We ran optB88-vdW//rev-vdW-DF2 on Cu(111) with adsorbed ZnI$_2$ (remark: the same calculation in rev-vdW-DF2 missed its lab check on binding energies; an adsorbate has partly split; close to its periodic image, so may depend on the cell's size; some starts fell apart, so it may be short-lived) and found that its harmonic free energy of adsorption at 10 Pa (200 °C) is -0.73 eV, its harmonic free energy of adsorption at 10 Pa (300 °C) is -0.50 eV and its harmonic free energy of adsorption at 10 Pa (400 °C) is -0.26 eV.
When a Ga atom (neighbours O at 1.84, 1.84 and 1.87 Å; H at 1.61 Å; nearest metal Zn at 3.19 Å; 1.61 Å from the defect) at an O vacancy holding two H (charge 0; as two H on metals; the missing O was bonded to 2 Ga and 1 Zn; nearest metals Zn at 1.9 Å, Ga at 1.9 Å, Ga at 2.1 Å, Ga at 3.0 Å and Ga at 3.1 Å) in amorphous 1:1:4 indium-gallium-zinc oxide is calculated with LAK on r2SCAN geometries (remark: such values missed their lab check; a learned potential made the glass; includes a lasting rearrangement of the glass), the quadrupole coupling C_Q of ⁷¹Ga is -7.6 MHz and the field-gradient asymmetry η is 0.45.
When Ca:Hf$_{0.5}$Zr$_{0.5}$O$_2$ in the antipolar Pbca phase, 3.12 cation% Ca, with compensating V_O on 1.56% of O sites (on a (111) polar-phase template at -1% epitaxial strain, in its own energetically favored orientation, one Zr$_{16}$Hf$_{15}$CaO$_{63}$ quasirandom configuration) is calculated with r2SCAN+rVV10 (remark: not checked against measurements), the shortest edge of the pseudocubic cell is 5.009 Å, the middle edge of the pseudocubic cell is 5.071 Å and the longest edge of the pseudocubic cell is 5.231 Å.
We ran r2SCAN on the Σ3 (111)[1-10] symmetric tilt grain boundary in CsCl-type RuAl and found that its radius of the largest interstitial hole, to the nearest nucleus is 2.08 Å.
We ran TASK on interstitial H near the interface of SiO$_2$ on the polar faces of GaN (depth 2.2 Å in GaN from interface 2 (N-polar (000$\bar{1}$) GaN/SiO$_2$), q = +1: bonded to 1 N, q = -1: bonded to 3 Ga) (remark: one site in one model; one charge is only metastable; the same calculation in HSE06 missed its lab check) and found that its transition level above valence band of GaN (+1/0) is 4.11 eV.
We ran HSE06-D3//r2SCAN+rVV10 on AlMe2(OiPr) adsorbed on amorphous SiO2 with 4.1 Si-CH3 per nm² (coverage 0.69 × 10¹⁴ cm⁻², molecular state) (remark: not checked against measurements; one small patch, and a learned potential made the glass; counts from the monomer, though the vapour can be largely dimers) and found that its adsorption energy (negative if bound) is -1.38 eV.
We ran rev-vdW-DF2//r2SCAN+rVV10 on the reaction O-H* + Ru(tmm)(CO)3 → O-Ru(CO)3(tmm·H)* (Ru(tmm)(CO)3 = tricarbonyl(trimethylenemethane)ruthenium) at a full inhibitor layer of bis(dimethylamino)dimethylsilane (bound by SiMe2(NMe2)2 + H* → SiC4H12N* + C2H7N; 2.3 per nm²) on hydroxylated ZrO$_2$($\bar{1}$11) in the monoclinic phase, with 4.5 bridging OH/nm² (supercell area of 1.33 nm²) (remark: not checked against measurements; from a constrained structure, not a true saddle; other bonds change too; the reference layer relaxed to a lower form) and found that its transition-state energy (relative to the separated reactants) is 4.30 eV, its activation barrier (from the adsorbed state) is 4.62 eV and its shift of the transition-state energy by the inhibitor (inhibited less uninhibited surface, each at its best site) is 3.91 eV.
We ran transition-state theory with Eckart tunneling on PBE0-D3(BJ)//ωB97X-D3(BJ) on the gas-phase protolysis Pt(CH3)2(CO)2 + HCl → Pt(CH3)Cl(CO)2 + CH4 (remark: the same calculation in ωB97M-V missed its lab check on rates) and found that its log10 of the rate constant in cm³ molecule⁻¹ s⁻¹ (100 °C, high-pressure limit) is -24.0, its log10 of the rate constant in cm³ molecule⁻¹ s⁻¹ (200 °C, high-pressure limit) is -21.7, its log10 of the rate constant in cm³ molecule⁻¹ s⁻¹ (300 °C, high-pressure limit) is -20.2 and its log10 of the rate constant in cm³ molecule⁻¹ s⁻¹ (400 °C, high-pressure limit) is -19.1.
When interstitial H at the coherent twin boundary on (111) in boron nitride (F$\bar{4}$3m) (rotational twin, defect charge q = +1) is calculated with HSE06 on r2SCAN geometries (remark: not checked against measurements), the segregation energy (on the lowest site in the fault, negative if bound, from the side of the polar fault on which the guest's energy is lower) is -0.053 eV and the segregation energy (on the lowest site near the fault, negative if bound, from the side of the polar fault on which the guest's energy is lower) is -0.091 eV.
We ran ωB97M-V//ωB97X-D3(BJ) on gaseous TaF4(NHtBu) (name: (tert-butylamido)tetrafluorotantalum) (remark: not checked against measurements) and found that its vertical ionization energy is 10.09 eV, its vertical electron affinity is 0.40 eV, its adiabatic electron affinity is 0.90 eV and its anion vertical detachment energy is 1.61 eV.
When individual Ni atom on a free-standing 1H-MoS$_2$ monolayer in which O occupies one S site of the upper S plane (relaxed adsorption configuration, approached from below) is calculated with r2SCAN+rVV10 (remark: this method missed its lab check), the height above the sheet's mid-plane is -2.52 Å.
We ran r2SCAN+rVV10 on the reaction Sc* + Hhfac(g) → Sc(hfac)* + H* (on O) at a top Sc atom (originally bonded to 5 O) on clean Sc$_2$O$_3$(111) slab with the bixbyite structure (cell area 1.67 nm²) (remark: not checked against measurements; a state may be metastable) and found that its reaction energy of the ligand's uptake is -2.84 eV.
When tetragonal (P42/nmc) ZrO2 with Ge on 3.12% of the cation sites and Ti on 3.12% of the cation sites (stress-free, one quasi-random Zr30GeTiO64 cell) is calculated with r2SCAN+rVV10, the mean Bader charge of Ge is 2.49 e, the mean Bader charge of Zr is 2.70 e, the mean Bader charge of Ti is 2.34 e and the mean Bader charge of O is -1.34 e.
When LaZn5 (P6/mmm) (r2SCAN structure) is calculated with r2SCAN + spin-orbit coupling + Boltzmann transport with a constant mean free path (remark: not checked against measurements), the transverse orbital magnetoresistance Δρ/ρ (averaged over three axes, with field times mean free path at 100 T nm) is 1.7 %, the transverse orbital magnetoresistance Δρ/ρ (averaged over three axes, with field times mean free path at 1000 T nm) is 41 %, the longitudinal orbital magnetoresistance Δρ/ρ (averaged over three axes, with field times mean free path at 100 T nm) is 0.74 % and the longitudinal orbital magnetoresistance Δρ/ρ (averaged over three axes, with field times mean free path at 1000 T nm) is 15 %.
We ran transition-state theory on optB88-vdW//r2SCAN+rVV10 on tetrakis(dimethylamido)hafnium adsorbed on a full inhibitor layer of ethanethiol (bound by EtSH → C2H5S* + ½ H2; 6.1 per nm²), less one molecule per cell, on bare W(110) surface (1.48 nm² slab cell, gas phase at 10 Pa) (remark: not checked against measurements; with estimated vibrations) and found that its log10 of the equilibrium fractional coverage by the intact molecule, ignoring reactions (250 °C) is -9.2.
When gaseous BMe(PH3) (name: methyl(phosphine)boron) is calculated with r2SCAN-D4//ωB97X-D3(BJ) (remark: not checked against measurements; a ground state's spin is unsure), the vertical ionization energy is 6.85 eV and the adiabatic electron affinity is 0.19 eV.